Simulation summary

gaseous Pt(OH)(Me-amd)⁻ (doublet, rearranged, anion of: (N,N'-dimethylacetamidinato)(hydroxo)platinum) was studied in ωB97X-D3(BJ), where its Pt–O distance equals 1.949 Å and its shortest Pt–N distance equals 1.969 Å.